We ran DFT-PBE on Ge incorporated on the Al sublattice (Ge_Al) in AlGa2InO6 (R3) (on 1 of 4 sublattice sites) and found that its cell parameter a is 5.167 Å, its lattice constant c is 13.91 Å, its average nearest-neighbor distance at the 6-coordinate dopant site is 1.963 Å and its relative change in volume per atom is 2.039 %.

When CSi7 (P-4m2) is calculated with DFT-r2SCAN, the cell parameter a is 3.650 Å and the lattice constant c is 10.43 Å.